{"compound": "rhombohedral HfTi3MoC5", "space_group": "R3m", "method": "PET-OMat-S (machine-learned potential)", "elastic stiffness coefficient c44 [GPa]": 187.6, "isotropic Poisson ratio (VRH)": 0.226, "isotropic aggregate V_P [km/s]": 8.189, "transverse acoustic velocity v_T in polycrystalline form [km/s]": 4.872, "Debye temperature from elastic wave velocities [K]": 729.4}
{"compound": "rhombohedral LiIrSn2O6", "space_group": "R3", "method": "MACE-MPA-0 (machine-learned potential)", "elastic stiffness coefficient c44 [GPa]": 61.22, "isotropic Poisson ratio (VRH)": 0.275, "isotropic aggregate V_P [km/s]": 4.893, "transverse acoustic velocity v_T in polycrystalline form [km/s]": 2.725, "Debye temperature from elastic wave velocities [K]": 397.0}
{"compound": "trigonal MgBeCd4Se6", "space_group": "P3m1", "method": "SevenNet-0 (machine-learned potential)", "elastic stiffness coefficient c44 [GPa]": 10.81, "isotropic Poisson ratio (VRH)": 0.377, "isotropic aggregate V_P [km/s]": 3.539, "transverse acoustic velocity v_T in polycrystalline form [km/s]": 1.575, "Debye temperature from elastic wave velocities [K]": 175.8}
{"compound": "HgInAsS", "space_group": "R3m", "method": "PET-MAD-S 1.6 (machine-learned potential)", "elastic stiffness coefficient c44 [GPa]": 17.97, "isotropic Poisson ratio (VRH)": 0.338, "isotropic aggregate V_P [km/s]": 3.542, "transverse acoustic velocity v_T in polycrystalline form [km/s]": 1.754, "Debye temperature from elastic wave velocities [K]": 194.4}
{"compound": "Mo5W4", "space_group": "P-3m1", "method": "PET-OMat-S (machine-learned potential)", "elastic stiffness coefficient c44 [GPa]": 139.3, "isotropic Poisson ratio (VRH)": 0.292, "isotropic aggregate V_P [km/s]": 5.618, "transverse acoustic velocity v_T in polycrystalline form [km/s]": 3.047, "Debye temperature from elastic wave velocities [K]": 402.0}
{"compound": "tetragonal rubidium tellurate", "space_group": "I4/mmm", "method": "SevenNet-0 (machine-learned potential)", "elastic stiffness coefficient c44 [GPa]": 19.25, "isotropic Poisson ratio (VRH)": 0.187, "isotropic aggregate V_P [km/s]": 4.091, "transverse acoustic velocity v_T in polycrystalline form [km/s]": 2.539, "Debye temperature from elastic wave velocities [K]": 322.9}
{"compound": "tetragonal GaAl4N2As3", "space_group": "I-4m2", "method": "PET-MAD-S 1.6 (machine-learned potential)", "elastic stiffness coefficient c44 [GPa]": 76.26, "isotropic Poisson ratio (VRH)": 0.256, "H_V (empirical estimate) [GPa]": 8.941, "isotropic aggregate V_P [km/s]": 6.535, "transverse acoustic velocity v_T in polycrystalline form [km/s]": 3.744, "Debye temperature from elastic wave velocities [K]": 482.4}
{"compound": "tetragonal Rb2Cd2PBi", "space_group": "P4mm", "method": "PET-MAD-S 1.6 (machine-learned potential)", "elastic stiffness coefficient c44 [GPa]": 11.82, "isotropic Poisson ratio (VRH)": 0.241, "isotropic aggregate V_P [km/s]": 2.752, "transverse acoustic velocity v_T in polycrystalline form [km/s]": 1.608, "Debye temperature from elastic wave velocities [K]": 167.8}